DD-PBE0 on HSE06 geometries predicts that Si on As's site next to Si on As's site in zinc-blende GaAs in F-43m (charge -1, spin 1/2, about C2v symmetry, nucleus: As with 4 Ga at 2.45 to 2.46 Å, 8.05 Å from the atom with the most spin, mean of 2 alike) (remark: probably depends on the cell's size) has a ⁷⁵As nuclear quadrupole coupling constant of 7.80 MHz and a local spin population from Voronoi analysis of 0.019 electrons.